rock-salt CsF (space group Fm-3m) (using the r²SCAN-relaxed structure) was studied in r²SCAN with spin-orbit coupling, where its calculated band gap equals 6.1 eV. Measurements on it find a band gap of 9.8 eV (single crystal, direct). CsBi3Se5 (space group Pnma) was studied in PBE0, where its calculated band gap equals 2.0 eV.